rev-vdW-DF2 gives CH3_ad on the Al3Sc(111) facet terminated by both Al and Sc and already bearing Br adatoms at an areal density of 8.6 nm⁻² (surface cell area 1.16 nm²) a net Bader charge of the adsorbate of -0.71 e, a ΔΦ_ads of -0.09 eV and a highest harmonic wavenumber of the adsorbate of 3059 1/cm.

rev-vdW-DF2 predicts that H2O adsorbed on the Ir(211) surface with 1.6 preadsorbed EtCp ligands per nm² (surface cell area 1.82 nm²) has a net Bader charge of the adsorbate of 0.05 e, a ΔΦ_ads of -0.05 eV and a highest harmonic wavenumber of the adsorbate of 3530 1/cm.

rev-vdW-DF2 gives RuCl2(CO)3 adsorbed on Ru(0001) already carrying 13.8 Al adatoms per square nanometre (surface cell area 1.02 nm²) (remark: an adsorbed state may be short-lived; it may split as it lands) a net Bader charge of the adsorbate of -2.79 e, a ΔΦ_ads of 0.46 eV and a highest harmonic wavenumber of the adsorbate of 2023 1/cm.

r²SCAN+rVV10 gives dimethylaminotrimethylsilane adsorbed on the bare (110) surface of InAs (non-dissociative adsorption, θ = 0.64 nm⁻²) a net Bader charge of the adsorbate of 0.05 e and a vacuum level shift upon adsorption of -0.78 eV.

rev-vdW-DF2 gives CH3 adsorbed on Si-terminated PtSi(011) (axes b < a < c) precovered with 3.8 CH2CHCH2 per nm² (surface cell area 1.58 nm²) a net Bader charge of the adsorbate of -0.64 e, a ΔΦ_ads of 0.09 eV and a highest harmonic wavenumber of the adsorbate of 3017 1/cm.

rev-vdW-DF2 predicts that COOH on acac-precovered Mo(321) (1.8 acac/nm²) (1.67 nm² cell, acac: acetylacetonate) (remark: the layer has a lower arrangement that the search missed) has a net Bader charge of the adsorbate of -0.91 e, a ΔΦ_ads of 0.09 eV and a highest harmonic wavenumber of the adsorbate of 3519 1/cm.

r²SCAN+rVV10 predicts that Ta(NMe2)5 adsorbed on fluorinated bixbyite In2O3(111), with 3.4 bridging F per nm² (non-dissociative adsorption, θ = 0.56 nm⁻²) (remark: a bond of the surface opens) has a net Bader charge of the adsorbate of 0.32 e and a vacuum level shift upon adsorption of -1.22 eV.

rev-vdW-DF2 predicts that atomic I on Si-terminated TaSi2(10-12) with 7.9 Si per nm² preadsorbed (surface cell area 1.53 nm²) (remark: the surface itself rearranges) has a net Bader charge of the adsorbate of -0.46 e, a ΔΦ_ads of 0.10 eV and a highest harmonic wavenumber of the adsorbate of 144 1/cm.